Calculations on a pair made of Be on the Ga site and As on the N site (Be_{Ga}–As_{N}) in α-gallium nitride (in the q = -1 charge state) with r2SCAN (remark: such values missed their lab check, which had only other elements) yield an average change in gallium 2p binding energy from its perfect-crystal value for 3 atoms 2.9 Å from the defect center (initial-state approximation) of -0.38 eV, an initial-state Ga 2p core-level shift ΔEB with respect to the perfect crystal for the atom at 3.0 Å from the defect centre of -0.29 eV, an average change in gallium 2p binding energy from its perfect-crystal value for 3 atoms 3.2 Å from the defect center (initial-state approximation) of -0.37 eV, an average change in gallium 2p binding energy from its perfect-crystal value for 2 atoms 3.6 Å from the defect center (initial-state approximation) of -0.46 eV and an average change in gallium 2p binding energy from its perfect-crystal value for 2 atoms 3.8 Å from the defect center (initial-state approximation) of -0.48 eV.
With r2SCAN, we obtain for N on O's site next to interstitial Li in beta-Ga2O3 in C2/m (charge 0, on the O site with 4 Ga at 1.87 to 2.07 Å) (remark: such values missed their lab check, which had only other elements) an initial-state Ga 2p core-level shift ΔEB with respect to the perfect crystal for the atom at 3.8 Å from the defect centre of 0.19 eV.